Simulation summary

r2SCAN+rVV10 run on Si(100)-(2×1) with the dangling bond of each dimer atom saturated by H, gain peak (mostly the C-H stretch of CH3 bonded to N) in the infrared difference spectrum (after less before, reacting groups only, field normal to the surface, 20 cm-1 line width) of the step Si-H* + Hf(NEtMe)4 → Si-NEtMe* + HfH(NEtMe)3, cell covering 1.2 square nanometres (remark: the product may have lower forms) finished: harmonic vibrational frequency = 3030 cm^-1
r2SCAN+rVV10 run on a-SiO2 (4.1 OH/nm²), band of the bend of OH bonded to Si (the highest in wavenumber of 4 such; one mode per cell) at the reacting site before the step O-H* + SiMe3(NMe2) → O-SiMe2(NMe2)* + CH4, cell covering 1.5 square nanometres (remark: such values missed their lab check in r2SCAN+rVV10; one small patch, and a learned potential made the glass) finished: harmonic vibrational frequency = 1142 cm^-1, harmonic frequency of the deuterated isotopologue (D replacing H) = 856 cm^-1